| Formula | Symmetry | System | Functional | Remark | Result |
|---|---|---|---|---|---|
| WIrO₆ | P4/mmm, tetragonal | +1.2% [001] uniaxial strain | DFT-PBEsol | - | volume 14 Å³ per atom |
| Pd2NiAg | F-43m | at 10 GPa | DFT-PBE | - | lattice constant a 6.095 Å; density 11.13 g/cm³; mean distance to the nearest neighbour 2.639 Å; mean distance from the Pd site to its 8 nearest neighbours 2.639 Å |
| CeRu₂Si₂ | I4/mmm, tetragonal | - | DFT (r2SCAN) | - | lowest optical phonon at the zone centre (negative if imaginary) 117.6 cm⁻¹ |
| ordered GeS₀.₂₅Se₀.₇₅ | Pm, monoclinic | +1% [001] uniaxial strain | GLLB-SC | doubtful | hole mass (harmonic mean over directions) 0.624 m_e |
| NbVS2Se2 | P3m1 | at 1.5 GPa | DFT (LDA) | - | net moment 0.1 μB per atom |
| SrNdCo₄O₇ | C2, monoclinic | - | PBE+U | - | lattice constant a 8.878 Å; lattice constant b 9.113 Å; lattice constant c 6.241 Å; β of the conventional cell 134.5 ° |
| HfWSi | F4̄3m, cubic | - | MACE-MPA-0 (machine-learned potential) | - | volume 19 Å³ per atom |
| ordered Mo₀.₅W₀.₅O₂ | Cmmm, orthorhombic | - | DFT-PBE | - | volume 11 Å³ per atom |